Computed values

gaseous AlCl⁻, doublet, anion of: aluminium monochloride / ωB97X-D3(BJ) (remark: more diffuse functions might bind the anion more) / zero-point energy 0.022 eV / harmonic wave number ν̃_harm 350 1/cm
gaseous VOCl2⁺, singlet, cation of: dichlorooxovanadium / ωB97X-D3(BJ) / zero-point energy 0.185 eV
gaseous AsH(SiH3), name: hydrido(silyl)arsenic / ωB97X-D3(BJ) / zero-point energy 0.870 eV / lowest harmonic vibrational frequency 175 1/cm / highest harmonic frequency 2254 1/cm
gaseous PtO(OH)2⁺, doublet, cation of: dihydroxooxoplatinum / ωB97X-D3(BJ) / zero-point energy 0.856 eV / lowest harmonic vibrational frequency 199 1/cm / highest harmonic frequency 3689 1/cm
gaseous MoO2HCl⁺, doublet, rearranged, cation of: chlorohydridodioxomolybdenum / ωB97X-D3(BJ) / zero-point energy 0.484 eV / lowest harmonic vibrational frequency 128 1/cm / highest harmonic frequency 3791 1/cm
gaseous HfCl3(NCO)⁻, doublet, anion of: trichloro(isocyanato)hafnium / ωB97X-D3(BJ) / zero-point energy 0.432 eV / lowest harmonic vibrational frequency 27 1/cm / highest harmonic frequency 2321 1/cm
gaseous AsS⁺, singlet, cation of: arsenic monosulfide / ωB97X-D3(BJ) / zero-point energy 0.045 eV / harmonic wave number ν̃_harm 729 1/cm
gaseous Ti(SiH3)(OMe)3, name: trimethoxo(silyl)titanium / ωB97X-D3(BJ) / zero-point energy 4.095 eV
gaseous Zn(OtBu)2⁻, doublet, anion of: bis(tert-butoxo)zinc / ωB97X-D3(BJ) / zero-point energy 6.795 eV
gaseous NiCp2⁺, doublet, cation of: bis(cyclopentadienyl)nickel / ωB97X-D3(BJ) (remark: a structure keeps a stray imaginary mode) / zero-point energy 4.608 eV
gaseous WOCl4(NCMe)⁻, doublet, in loosely held pieces, anion of: (acetonitrile)tetrachlorooxotungsten / ωB97X-D3(BJ) / zero-point energy 1.490 eV
gaseous BiF4⁺, singlet, cation of: bismuth tetrafluoride / ωB97X-D3(BJ) / zero-point energy 0.215 eV / lowest harmonic vibrational frequency 127 1/cm / highest harmonic frequency 692 1/cm